Calculated properties

the gas-phase reaction Co(acac)(cod) → Co(acac) + cod (acac: acetylacetonato, cod: 1,5-cyclooctadiene) was studied in a collision-limit estimate on PBE0-D3(BJ) (remark: not checked against measurements; the functionals disagree widely; a ground state's spin is unsure), where its log10(k∞,max/s⁻¹) at 200 °C equals -3.3, its log10(k∞,max/s⁻¹) at 300 °C equals 0.7 and its log10(k∞,max/s⁻¹) at 400 °C equals 3.5.

Within HSE06 ΔSCF on r2SCAN+rVV10 geometries, a C atom (bonded to 2 H and 2 C; 2.0 Å above the adsorbate-free surface's top heavy atom) of intact adsorbed HexSH on hydroxylated monoclinic HfO2 (-111) facet with 2.3 terminal OH and 2.3 μ-OH groups per nm² (coverage 0.76 per nm²) (remark: its lab check passed, but had no case like this) is found to have a C 1s core ionization energy (relative to the vacuum level of the surface with no adsorbate, calibrated using one experimental peak) of 290.27 eV.

Within HSE06 ΔSCF, an O atom (bonded to 2 Si at 1.61 to 1.64 Å with an angle of 131°; 3.3 Å from the defect's centre; 1.6 Å into the Si from the interface) at a Si dangling bond (backed by three Si, a model of the Pb1 centre) (charge +1; 1.4 Å into the Si from the interface) in a stack of SiO2 film on the Si(001) substrate in model 3 (remark: atoms' shifts narrowly missed their lab check; one small model of the interface) is found to have a XPS binding-energy shift of O 1s from the same atom's defect-free value of 0.48 eV.

An O atom (bonded to 3 In and 1 Zn; 3.20 Å from the defect) at an O vacancy holding one H (charge -1; as H on metal; the missing O was bonded to 1 In, 1 Ga and 1 Zn; nearest metals Zn at 1.6 Å, In at 2.0 Å, Ga at 2.5 Å, Zn at 3.1 Å and Zn at 3.5 Å) in amorphous InGaZnO4 cooled from the melt at 270 K/ps was studied in HSE06 on r2SCAN geometries (remark: such values missed their lab check; a learned potential made the glass; it may ionize in a larger cell; metals trap two of the electrons, and in HSE06 such forms are almost never as stable as charge +1; includes a lasting rearrangement of the glass), where its ¹⁷O C_Q equals -1.56 MHz.